Relaxed structures from a DFT study of Ru substituting for Ni at the (111) twin boundary in MnP-type NiSi

They can include metastable forms and reference structures, such as a clean host or a free molecule. Learned potentials proposed many of the starting structures, and made any amorphous part.

A slab (Ni119RuSi120), relaxed in r2SCAN with the first 42 atoms held:
240
Lattice="10.3848 6.2326 0 -7.9396 6.2326 0 0 0 37.08" pbc="T T F"
Si -6.46 6.604 17.323
Si -0.352 6.603 17.323
Si 5.756 6.603 17.323
Ni -4.723 5.061 17.432
Ni 1.385 5.062 17.432
Ni 7.494 5.061 17.432
Si -2.501 4.282 17.643
Si 3.607 4.282 17.643
Si 1.776 10.515 17.643
Ni 2.162 2.571 17.686
Si -0.055 3.265 17.675
Ni 0.33 8.804 17.686
Ni 6.438 8.804 17.686
Si -1.886 9.498 17.675
Si 4.222 9.498 17.675
Si -4.05 7.264 17.844
Si 2.059 7.263 17.844
Si 8.167 7.263 17.844
Ni 0.085 1.333 18.978
Ni -0.811 5.036 18.977
Ni 5.298 5.035 18.977
Ni -1.746 7.565 18.978
Ni 4.362 7.565 18.978
Ni 3.466 11.268 18.977
Si -4.04 7.27 20.108
Si 2.068 7.269 20.108
Si 8.176 7.269 20.108
Ni 2.168 2.575 20.275
Si -0.048 3.268 20.272
Si -2.494 4.283 20.309
Si 3.614 4.283 20.309
Ni 0.337 8.808 20.275
Ni 6.445 8.808 20.275
Si -1.879 9.5 20.272
Si 4.229 9.5 20.272
Si 1.783 10.516 20.309
Ni -4.713 5.064 20.511
Ni 1.395 5.064 20.511
Ni 7.504 5.064 20.511
Si -6.449 6.605 20.629
Si -0.341 6.605 20.629
Si 5.767 6.605 20.629
Ni -0.963 1.001 6.497
Ni -2.794 7.234 6.497
Ni 3.314 7.234 6.497
Ni -1.705 4.901 6.859
Ni 4.404 4.9 6.859
Ni 2.572 11.133 6.859
Si -5.634 5.255 7.184
Si 0.475 5.255 7.184
Si 6.583 5.255 7.184
Si 0.713 1.934 7.528
Si -1.795 2.804 7.472
Si 4.313 2.804 7.473
Si -1.118 8.167 7.528
Si 4.99 8.167 7.528
Si 2.482 9.037 7.472
Ni -3.955 3.651 7.609
Ni 2.153 3.651 7.609
Ni 0.322 9.883 7.609
Ni -5.078 7.371 7.868
Ni 1.031 7.371 7.868
Ni 7.139 7.371 7.868
Si -3.359 5.819 8.051
Si 2.749 5.818 8.051
Si 8.857 5.819 8.052
Ni -7.156 6.218 8.805
Ni -1.047 6.218 8.805
Ni 5.06 6.218 8.805
Ni -0.143 3.714 8.913
Ni 5.965 3.714 8.913
Ni 4.134 9.946 8.914
Si -4.022 4.028 9.793
Si 2.086 4.028 9.793
Si 0.255 10.261 9.793
Ni -2.26 2.537 9.915
Ni 3.849 2.537 9.916
Ni 2.017 8.77 9.916
Si -0.001 1.759 10.108
Si -5.481 6.991 10.109
Si 0.627 6.991 10.109
Si 6.735 6.99 10.109
Si -1.832 7.992 10.108
Si 4.276 7.992 10.108
Ni -3.241 6.221 10.314
Ni 2.867 6.221 10.314
Ni 8.975 6.221 10.314
Si -1.518 4.674 10.48
Si 4.591 4.674 10.48
Si 2.759 10.907 10.48
Ni -5.395 4.997 11.281
Ni 0.713 4.997 11.281
Ni 6.822 4.997 11.281
Ni 1.688 2.502 11.529
Ni -0.143 8.735 11.529
Ni 5.965 8.735 11.528
Si -2.162 2.816 12.206
Si 3.946 2.816 12.206
Si 2.115 9.048 12.206
Ni -0.447 1.293 12.438
Ni -2.278 7.526 12.439
Ni 3.83 7.526 12.438
Si -3.677 5.76 12.603
Si 2.431 5.76 12.603
Si 8.539 5.76 12.603
Si -6.139 6.749 12.669
Si -0.031 6.749 12.669
Si 6.078 6.749 12.669
Ni -1.43 4.985 12.79
Ni 4.678 4.985 12.79
Ni 2.847 11.217 12.79
Si 0.279 3.454 13.023
Si -1.553 9.687 13.023
Si 4.555 9.686 13.023
Ni -3.562 3.759 13.736
Ni 2.546 3.76 13.736
Ni 0.715 9.992 13.736
Ni -4.412 7.508 13.989
Ni 1.696 7.508 13.989
Ni 7.805 7.508 13.989
Si -0.324 1.558 14.729
Si -2.155 7.79 14.73
Si 3.953 7.79 14.729
Ni -6.545 6.265 14.98
Ni -0.437 6.265 14.98
Ni 5.671 6.265 14.98
Si -1.846 4.519 15.084
Si 4.262 4.519 15.083
Si 2.431 10.751 15.084
Si -4.311 5.504 15.171
Si 1.797 5.505 15.171
Si 7.905 5.505 15.171
Ni 0.403 3.722 15.306
Ni -1.428 9.955 15.307
Ni 4.679 9.955 15.306
Si 2.115 2.202 15.479
Si 0.283 8.434 15.48
Si 6.392 8.434 15.48
Ni -1.718 2.548 16.22
Ni -3.549 8.78 16.219
Ni 2.559 8.78 16.22
Ni -2.574 6.267 16.494
Ni 3.534 6.266 16.494
Ni 9.642 6.267 16.495
Ni -2.56 6.268 21.449
Ni 3.542 6.269 21.459
Ni 9.658 6.27 21.451
Ni -1.707 2.55 21.736
Ni -3.539 8.782 21.729
Ni 2.571 8.783 21.738
Si 2.13 2.208 22.481
Si 0.3 8.43 22.479
Si 6.404 8.425 22.475
Ni 0.417 3.722 22.64
Ni 4.699 9.949 22.633
Ni -1.413 9.953 22.626
Si -4.299 5.505 22.771
Si 1.808 5.505 22.785
Si 7.921 5.501 22.773
Si -1.831 4.521 22.873
Si 4.268 4.519 22.866
Si 2.451 10.756 22.87
Ni -6.533 6.269 22.979
Ni -0.427 6.263 22.972
Ni 5.686 6.261 22.968
Si -0.31 1.561 23.223
Si -2.143 7.791 23.211
Si 3.969 7.787 23.221
Ni -4.397 7.505 23.957
Ni 1.714 7.498 23.967
Ni 7.819 7.5 23.961
Ni -3.549 3.755 24.208
Ni 2.548 3.776 24.228
Ni 0.736 9.989 24.207
Si 0.301 3.447 24.939
Si -1.536 9.687 24.902
Si 4.574 9.684 24.924
Ni 4.702 4.981 25.145
Ni -1.417 4.986 25.178
Ni 2.863 11.224 25.171
Si -3.659 5.754 25.332
Si 8.553 5.753 25.344
Si -6.106 6.737 25.294
Si -0.016 6.742 25.268
Si 6.101 6.742 25.289
Si 2.462 5.759 25.418
Ni -0.419 1.286 25.511
Ni -2.267 7.527 25.499
Ni 3.865 7.529 25.5
Si -2.143 2.807 25.721
Si 3.963 2.825 25.713
Si 2.138 9.044 25.734
Ni 1.717 2.481 26.446
Ni 5.993 8.73 26.433
Ni -0.137 8.751 26.404
Ni -5.354 4.971 26.659
Ni 0.713 4.959 26.676
Ni 6.829 4.984 26.66
Si -1.494 4.658 27.489
Si 4.583 4.683 27.48
Si 2.778 10.929 27.478
Ni -3.2 6.197 27.604
Ni 9.003 6.223 27.615
Si 0.048 1.717 27.844
Ru 2.811 6.251 27.813
Si 0.557 7.016 27.786
Si -1.8 7.959 27.817
Si 4.333 8 27.849
Si -5.46 6.93 27.876
Si 6.748 6.953 27.871
Ni -2.226 2.487 27.986
Ni 3.887 2.46 27.962
Ni 2.002 8.818 27.998
Si -3.929 4.05 28.169
Si 2.154 3.979 28.228
Si 0.303 10.316 28.166
Ni 6 3.702 28.939
Ni 4.206 9.978 28.942
Ni -0.108 3.683 28.989
Ni -1.066 6.201 29.238
Ni -7.162 6.19 29.256
Ni 5.081 6.204 29.301
Si -3.2 5.889 30.002
Si 9.015 5.889 30.004
Ni 1.161 7.301 29.964
Ni -5.056 7.337 30.108
Ni 7.15 7.341 30.107
Si 3.007 5.698 30.162
Si 4.342 2.771 30.318
Ni -3.871 3.619 30.343
Si 2.567 9.001 30.316
Ni 0.413 9.819 30.323
Si 0.614 1.913 30.429
Si -1.755 2.728 30.358
Ni 2.18 3.545 30.424
Si -1.161 8.191 30.364
Si 4.938 8.23 30.41
Si 0.637 5.225 30.514
Si -5.475 5.196 30.617
Si 6.747 5.176 30.596

A slab (Ni119RuSi120), relaxed in r2SCAN with the first 42 atoms held:
240
Lattice="10.3848 6.2326 0 -7.9396 6.2326 0 0 0 37.08" pbc="T T F"
Si -6.46 6.604 17.323
Si -0.352 6.603 17.323
Si 5.756 6.603 17.323
Ni -4.723 5.061 17.432
Ni 1.385 5.062 17.432
Ni 7.494 5.061 17.432
Si -2.501 4.282 17.643
Si 3.607 4.282 17.643
Si 1.776 10.515 17.643
Ni 2.162 2.571 17.686
Si -0.055 3.265 17.675
Ni 0.33 8.804 17.686
Ni 6.438 8.804 17.686
Si -1.886 9.498 17.675
Si 4.222 9.498 17.675
Si -4.05 7.264 17.844
Si 2.059 7.263 17.844
Si 8.167 7.263 17.844
Ni 0.085 1.333 18.978
Ni -0.811 5.036 18.977
Ni 5.298 5.035 18.977
Ni -1.746 7.565 18.978
Ni 4.362 7.565 18.978
Ni 3.466 11.268 18.977
Si -4.04 7.27 20.108
Si 2.068 7.269 20.108
Si 8.176 7.269 20.108
Ni 2.168 2.575 20.275
Si -0.048 3.268 20.272
Si -2.494 4.283 20.309
Si 3.614 4.283 20.309
Ni 0.337 8.808 20.275
Ni 6.445 8.808 20.275
Si -1.879 9.5 20.272
Si 4.229 9.5 20.272
Si 1.783 10.516 20.309
Ni -4.713 5.064 20.511
Ni 1.395 5.064 20.511
Ni 7.504 5.064 20.511
Si -6.449 6.605 20.629
Si -0.341 6.605 20.629
Si 5.767 6.605 20.629
Ni -1.01 0.983 6.475
Ni -2.842 7.398 6.549
Ni 3.315 7.27 6.564
Ni -1.707 4.922 6.853
Ni 2.579 11.161 6.871
Si 0.481 5.247 7.196
Si -5.625 5.275 7.203
Si 6.633 5.238 7.269
Si -1.803 2.813 7.445
Si 0.682 1.876 7.514
Si -1.089 8.184 7.533
Si 4.99 8.232 7.538
Si 2.483 9.06 7.506
Si 4.255 2.95 7.586
Ni 2.094 3.599 7.627
Ni -3.94 3.685 7.607
Ni 0.333 9.9 7.62
Ni 7.117 7.381 7.825
Ni 1.062 7.348 7.887
Ni -5.08 7.396 7.891
Si 2.813 5.702 7.977
Si -3.349 5.866 8.03
Si 8.892 5.853 8.099
Ni 5.019 6.199 8.681
Ni -7.145 6.207 8.841
Ni -1.044 6.229 8.797
Ni -0.165 3.691 8.908
Ni 5.979 3.727 8.939
Ni 4.15 9.965 8.941
Si -4.003 4.048 9.789
Si 2.088 4.017 9.791
Si 0.276 10.264 9.811
Ni -2.269 2.528 9.904
Ni 2.029 8.76 9.933
Ni 3.864 2.534 9.956
Si -0.001 1.758 10.123
Si -5.47 7 10.127
Si 0.634 6.98 10.114
Si 6.725 6.964 10.06
Si -1.813 7.991 10.115
Si 4.28 7.978 10.084
Ni -3.228 6.226 10.315
Ni 2.868 6.213 10.271
Ni 8.988 6.218 10.355
Si -1.514 4.671 10.472
Si 4.601 4.699 10.456
Si 2.76 10.893 10.502
Ni -5.391 4.999 11.276
Ni 0.715 4.984 11.28
Ni 6.828 4.997 11.289
Ni 1.692 2.505 11.54
Ni -0.134 8.731 11.539
Ni 5.965 8.725 11.503
Si -2.166 2.804 12.196
Si 3.954 2.827 12.223
Si 2.122 9.048 12.22
Ni -2.275 7.528 12.441
Ni 3.834 7.52 12.425
Ni -0.441 1.292 12.452
Si -3.676 5.759 12.603
Si 2.435 5.758 12.585
Si 8.54 5.761 12.623
Si -6.133 6.749 12.675
Si -0.03 6.739 12.665
Si 6.084 6.752 12.659
Ni -1.434 4.979 12.782
Ni 4.681 4.994 12.78
Ni 2.85 11.217 12.8
Si 0.275 3.451 13.029
Si -1.551 9.689 13.03
Si 4.564 9.682 13.011
Ni -3.56 3.756 13.731
Ni 2.546 3.765 13.737
Ni 0.716 9.991 13.743
Ni -4.408 7.507 13.994
Ni 1.697 7.504 13.984
Ni 7.804 7.51 13.99
Si -0.323 1.559 14.737
Si -2.152 7.791 14.732
Si 3.951 7.789 14.723
Ni -6.544 6.265 14.981
Ni -0.436 6.263 14.978
Ni 5.67 6.268 14.976
Si -1.846 4.518 15.081
Si 4.266 4.521 15.08
Si 2.432 10.752 15.09
Si -4.311 5.5 15.169
Si 1.799 5.506 15.17
Si 7.905 5.507 15.176
Ni 0.404 3.724 15.31
Ni -1.425 9.954 15.313
Ni 4.679 9.953 15.3
Si 2.116 2.203 15.48
Si 0.286 8.43 15.48
Si 6.391 8.436 15.479
Ni -1.718 2.548 16.221
Ni -3.55 8.782 16.218
Ni 2.56 8.779 16.218
Ni -2.575 6.266 16.492
Ni 3.535 6.267 16.494
Ni 9.645 6.268 16.499
Ni -2.561 6.27 21.452
Ni 3.545 6.269 21.455
Ni 9.655 6.271 21.453
Ni -1.709 2.55 21.735
Ni -3.537 8.783 21.733
Ni 2.57 8.784 21.736
Si 2.129 2.203 22.479
Si 0.294 8.429 22.474
Si 6.404 8.43 22.476
Ni 0.417 3.72 22.636
Ni -1.416 9.954 22.638
Ni 4.696 9.955 22.634
Si -4.3 5.51 22.773
Si 1.809 5.502 22.778
Si 7.918 5.503 22.773
Si -1.834 4.522 22.868
Si 4.272 4.52 22.871
Si 2.446 10.759 22.865
Ni -6.534 6.268 22.978
Ni -0.426 6.264 22.975
Ni 5.684 6.263 22.976
Si -0.314 1.558 23.22
Si -2.143 7.794 23.222
Si 3.968 7.791 23.217
Ni -4.398 7.508 23.965
Ni 1.714 7.503 23.96
Ni 7.814 7.499 23.964
Ni -3.556 3.765 24.21
Ni 2.555 3.763 24.221
Ni 0.73 9.992 24.199
Si 0.294 3.449 24.924
Si -1.533 9.692 24.929
Si 4.566 9.689 24.92
Ni -1.416 4.991 25.162
Ni 4.688 4.982 25.169
Ni 2.855 11.223 25.17
Si -3.656 5.764 25.348
Si -6.118 6.743 25.293
Si -0.006 6.742 25.28
Si 6.09 6.741 25.29
Si 8.542 5.746 25.359
Si 2.455 5.762 25.363
Ni -0.435 1.284 25.51
Ni -2.256 7.531 25.513
Ni 3.848 7.53 25.51
Si -2.144 2.82 25.713
Si 3.957 2.812 25.737
Si 2.128 9.053 25.722
Ni 1.701 2.496 26.43
Ni -0.122 8.732 26.418
Ni 5.981 8.735 26.421
Ni -5.367 4.98 26.658
Ni 0.745 4.983 26.664
Ni 6.828 4.983 26.689
Si -1.508 4.68 27.466
Si 4.583 4.672 27.48
Si 2.771 10.915 27.48
Ni -3.215 6.223 27.63
Ni 8.994 6.206 27.643
Ni 2.865 6.212 27.675
Si 0.032 1.718 27.83
Si 0.614 6.972 27.834
Si 6.748 6.974 27.84
Si -1.809 7.993 27.84
Si 4.303 7.958 27.826
Si -5.473 6.954 27.866
Ni -2.234 2.506 27.974
Ni 3.865 2.501 28.01
Ni 2.026 8.745 27.986
Si 2.143 4.038 28.177
Si -3.953 4.052 28.161
Si 0.292 10.273 28.175
Ni -0.104 3.71 28.933
Ni 4.178 9.948 28.946
Ni 5.978 3.716 29.027
Ni -7.177 6.198 29.248
Ni -1.061 6.189 29.223
Ni 5.063 6.214 29.168
Si -3.207 5.865 30
Si 8.992 5.853 30.017
Si 2.913 5.906 30.089
Ni -5.072 7.34 30.1
Ni 1.055 7.341 30.06
Ni 7.165 7.35 30.06
Si -1.745 2.757 30.334
Ni -3.887 3.603 30.325
Ni 2.173 3.602 30.341
Si 2.542 8.974 30.34
Ni 0.395 9.833 30.328
Si 0.629 1.964 30.394
Si -1.171 8.17 30.368
Si 4.929 8.193 30.383
Si 4.38 2.689 30.461
Si -5.495 5.194 30.594
Si 0.598 5.202 30.57
Si 6.709 5.237 30.729
Ru 4.537 4.78 31.292

A slab (Ni119RuSi120), relaxed in r2SCAN with the first 42 atoms held:
240
Lattice="10.3848 6.2326 0 -7.9396 6.2326 0 0 0 37.08" pbc="T T F"
Si -6.46 6.604 17.323
Si -0.352 6.603 17.323
Si 5.756 6.603 17.323
Ni -4.723 5.061 17.432
Ni 1.385 5.062 17.432
Ni 7.494 5.061 17.432
Si -2.501 4.282 17.643
Si 3.607 4.282 17.643
Si 1.776 10.515 17.643
Ni 2.162 2.571 17.686
Si -0.055 3.265 17.675
Ni 0.33 8.804 17.686
Ni 6.438 8.804 17.686
Si -1.886 9.498 17.675
Si 4.222 9.498 17.675
Si -4.05 7.264 17.844
Si 2.059 7.263 17.844
Si 8.167 7.263 17.844
Ni 0.085 1.333 18.978
Ni -0.811 5.036 18.977
Ni 5.298 5.035 18.977
Ni -1.746 7.565 18.978
Ni 4.362 7.565 18.978
Ni 3.466 11.268 18.977
Si -4.04 7.27 20.108
Si 2.068 7.269 20.108
Si 8.176 7.269 20.108
Ni 2.168 2.575 20.275
Si -0.048 3.268 20.272
Si -2.494 4.283 20.309
Si 3.614 4.283 20.309
Ni 0.337 8.808 20.275
Ni 6.445 8.808 20.275
Si -1.879 9.5 20.272
Si 4.229 9.5 20.272
Si 1.783 10.516 20.309
Ni -4.713 5.064 20.511
Ni 1.395 5.064 20.511
Ni 7.504 5.064 20.511
Si -6.449 6.605 20.629
Si -0.341 6.605 20.629
Si 5.767 6.605 20.629
Ni -1.011 0.987 6.498
Ni -2.751 7.206 6.497
Ni 3.262 7.232 6.457
Ni -1.728 4.869 6.838
Ni 4.426 5.011 6.853
Ni 2.557 11.153 6.861
Si -5.647 5.244 7.195
Si 0.441 5.302 7.168
Si 6.593 5.261 7.201
Si 4.362 2.834 7.371
Si 0.69 1.899 7.513
Si -1.833 2.793 7.493
Ru 2.151 3.695 7.469
Si 4.962 8.111 7.521
Si -1.149 8.233 7.539
Si 2.467 9.047 7.451
Ni -3.997 3.621 7.602
Ni 0.324 9.914 7.615
Ni 0.983 7.426 7.839
Ni -5.038 7.344 7.862
Ni 7.122 7.369 7.889
Si -3.37 5.783 8.033
Si 8.854 5.833 8.083
Si 2.724 5.913 8.085
Ni -7.158 6.213 8.812
Ni -1.078 6.241 8.764
Ni -0.193 3.698 8.902
Ni 5.968 3.734 8.931
Ni 5.065 6.21 8.853
Ni 4.113 9.923 8.903
Si 2.083 4.013 9.744
Si -4.028 4.017 9.784
Si 0.255 10.262 9.805
Ni -2.257 2.537 9.934
Ni 3.857 2.541 9.904
Ni 2.008 8.768 9.918
Si 0 1.76 10.113
Si -5.477 6.995 10.099
Si 0.624 6.974 10.075
Si 6.741 6.998 10.132
Si -1.836 7.995 10.106
Si 4.273 7.988 10.122
Ni -3.244 6.216 10.296
Ni 2.865 6.219 10.34
Ni 8.978 6.22 10.337
Si -1.513 4.687 10.468
Si 4.578 4.662 10.501
Si 2.76 10.9 10.482
Ni -5.395 4.996 11.274
Ni 0.728 4.99 11.261
Ni 6.817 4.998 11.284
Ni 1.694 2.505 11.519
Ni -0.14 8.723 11.525
Ni 5.969 8.741 11.537
Si -2.157 2.821 12.217
Si 3.947 2.809 12.197
Si 2.114 9.043 12.207
Ni -0.447 1.293 12.442
Ni -2.274 7.521 12.434
Ni 3.83 7.524 12.447
Si -3.676 5.758 12.591
Si 2.43 5.754 12.613
Si 8.535 5.758 12.613
Si -0.023 6.74 12.659
Si -6.14 6.751 12.662
Si 6.075 6.751 12.677
Ni -1.427 4.988 12.783
Ni 4.683 4.979 12.801
Ni 2.846 11.218 12.788
Si 0.285 3.458 13.014
Si -1.547 9.68 13.02
Si 4.553 9.688 13.024
Ni -3.565 3.762 13.737
Ni 2.55 3.754 13.737
Ni 0.717 9.987 13.74
Ni -4.411 7.505 13.983
Ni 1.695 7.505 13.991
Ni 7.805 7.508 13.996
Si -0.323 1.56 14.729
Si -2.156 7.787 14.726
Si 3.952 7.79 14.732
Ni -6.544 6.266 14.976
Ni -0.437 6.264 14.977
Ni 5.672 6.264 14.983
Si -1.845 4.519 15.081
Si 4.262 4.518 15.088
Si 2.432 10.753 15.084
Si -4.311 5.506 15.169
Si 1.798 5.502 15.171
Si 7.906 5.501 15.173
Ni 0.404 3.721 15.305
Ni -1.43 9.953 15.305
Ni 4.68 9.955 15.307
Si 2.116 2.199 15.479
Si 0.281 8.431 15.481
Si 6.391 8.435 15.482
Ni -1.717 2.548 16.219
Ni -3.548 8.779 16.218
Ni 2.559 8.781 16.219
Ni -2.574 6.266 16.494
Ni 3.534 6.267 16.496
Ni 9.642 6.267 16.495
Ni -2.56 6.27 21.451
Ni 3.548 6.27 21.451
Ni 9.656 6.27 21.451
Ni -1.707 2.551 21.734
Ni -3.539 8.784 21.734
Ni 2.569 8.784 21.734
Si 2.127 2.2 22.477
Si 0.296 8.433 22.477
Si 6.404 8.433 22.477
Ni 0.418 3.721 22.634
Ni -1.414 9.954 22.634
Ni 4.695 9.954 22.634
Si -4.3 5.506 22.773
Si 1.808 5.506 22.773
Si 7.916 5.506 22.773
Si -1.832 4.523 22.871
Si 4.276 4.523 22.87
Si 2.444 10.756 22.871
Ni -6.535 6.267 22.979
Ni -0.427 6.267 22.979
Ni 5.681 6.267 22.979
Si -0.312 1.56 23.217
Si -2.143 7.793 23.217
Si 3.965 7.793 23.217
Ni -4.398 7.505 23.961
Ni 1.711 7.505 23.961
Ni 7.819 7.505 23.961
Ni -3.551 3.762 24.211
Ni 2.557 3.762 24.211
Ni 0.726 9.994 24.211
Si 0.296 3.451 24.923
Si -1.535 9.684 24.923
Si 4.573 9.684 24.923
Ni -1.417 4.989 25.172
Ni 4.691 4.989 25.172
Ni 2.859 11.222 25.172
Si -3.662 5.759 25.342
Si 2.446 5.759 25.342
Si 8.554 5.759 25.342
Si -6.114 6.743 25.293
Si -0.005 6.743 25.293
Si 6.103 6.743 25.293
Ni -0.423 1.291 25.507
Ni -2.255 7.524 25.508
Ni 3.854 7.524 25.507
Si -2.146 2.816 25.723
Si 3.962 2.816 25.723
Si 2.131 9.049 25.723
Ni 1.707 2.498 26.434
Ni -0.124 8.731 26.434
Ni 5.984 8.731 26.434
Ni -5.368 4.978 26.663
Ni 0.74 4.978 26.663
Ni 6.848 4.978 26.663
Si -1.505 4.681 27.481
Si 4.603 4.681 27.481
Si 2.772 10.914 27.481
Ni -3.215 6.213 27.619
Ni 2.893 6.213 27.619
Ni 9.001 6.213 27.619
Si 0.031 1.73 27.831
Si -1.801 7.963 27.831
Si 4.307 7.963 27.831
Si -5.477 6.953 27.868
Si 0.632 6.953 27.868
Si 6.74 6.953 27.868
Ni -2.244 2.5 27.986
Ni 3.864 2.5 27.986
Ni 2.033 8.733 27.986
Si -3.957 4.055 28.173
Si 2.152 4.055 28.173
Si 0.32 10.288 28.173
Ni -0.109 3.716 28.952
Ni 5.999 3.716 28.953
Ni 4.167 9.949 28.952
Ni -7.188 6.204 29.25
Ni -1.08 6.204 29.25
Ni 5.028 6.204 29.25
Si -3.226 5.888 30.006
Si 2.883 5.889 30.007
Si 8.99 5.889 30.006
Ni -5.087 7.359 30.095
Ni 1.021 7.359 30.095
Ni 7.129 7.359 30.095
Si -1.768 2.76 30.347
Si 4.34 2.761 30.347
Ni -3.91 3.617 30.338
Ni 2.198 3.617 30.338
Si 2.509 8.993 30.347
Ni 0.367 9.85 30.338
Si 0.615 1.975 30.392
Si -1.216 8.208 30.392
Si 4.892 8.207 30.392
Si -5.51 5.212 30.598
Si 0.599 5.212 30.598
Si 6.707 5.212 30.598
